Calculated properties

formula  case  theory  remark  energy of dissociation at 0 K [eV]
gas-phase dissociation C5Me5⁻ → C9H12 (SMILES CC1=C(C)C(C)=C(C)[C]1) + CH3⁻  parent molecule: pentamethylcyclopentadienyl radical  ωB97M-V//ωB97X-D3(BJ)  not checked against measurements  5.75
the gas-phase dissociation HfCp(NH2)⁻ → HfCp⁻ + NH2  -  ωB97M-V//ωB97X-D3(BJ)  not checked against measurements  4.50
gas-phase dissociation P2H4⁺ → PH2⁺ + PH2  parent molecule: diphosphane  ωB97M-V//ωB97X-D3(BJ)  not checked against measurements  3.34
the gas-phase dissociation MnCp(OH)⁺ → MnCp⁺ + OH  -  ωB97M-V//ωB97X-D3(BJ)  not checked against measurements  3.10
gas-phase fragmentation of ZnCl(NC4H8)⁺ to Cl⁺ and neutral Zn(NC4H8)  ligand: pyrrolidino  ωB97M-V//ωB97X-D3(BJ)  not checked against measurements  10.02
the gas-phase dissociation RuMe⁻ → Ru⁻ + CH3  -  ωB97M-V//ωB97X-D3(BJ)  not checked against measurements; spin-contaminated; an atom's spin-orbit lowering may be too small  2.09
gas-phase reaction GaH2(NH2)⁻ → GaH(NH2)⁻ + H  -  ωB97M-V//ωB97X-D3(BJ)  not checked against measurements; the ion is at best metastable  2.07
the gas-phase dissociation GaMe(NMe3)⁺ → GaMe⁺ + NMe3  -  ωB97M-V//ωB97X-D3(BJ)  not checked against measurements  1.86
unimolecular decomposition of the isolated, weakly bound Ni(CO)3(OH2)⁻ complex to Ni(CO)3⁻ and H2O  -  ωB97M-V//ωB97X-D3(BJ)  not checked against measurements  0.37
gas-phase dissociation Rh(OMe)2⁺ (rearranged) → Rh(OMe) + OCH3⁺ (rearranged)  -  ωB97M-V//ωB97X-D3(BJ)  not checked against measurements; unsure, as CCSD(T) disagrees  3.08
the gas-phase dissociation Se2⁺ → Se⁺ + Se  parent molecule: diselenium  ωB97M-V//ωB97X-D3(BJ)  not checked against measurements  3.98
gas-phase dissociation Zn(OSiMe3)⁻ → Zn + OSiMe3⁻  -  ωB97M-V//ωB97X-D3(BJ)  not checked against measurements  1.01
gas-phase dissociation In(Me-amd)⁺ → In⁺ + Me-amd  Me-amd: N,N'-dimethylacetamidinato  ωB97M-V//ωB97X-D3(BJ)  not checked against measurements  1.97
gas-phase dissociation Ta(O)Me2⁻ → TaMe2 + O⁻  -  ωB97M-V//ωB97X-D3(BJ)  not checked against measurements  7.73
the gas-phase dissociation Te(tBu)⁺ → Te + tBu⁺  -  ωB97M-V//ωB97X-D3(BJ)  not checked against measurements  0.62
gas-phase dissociation Ta(OEt)3⁻ → Ta(OEt)2 + OEt⁻  -  ωB97M-V//ωB97X-D3(BJ)  not checked against measurements; a ground state's spin is unsure; the ion is at best metastable  2.74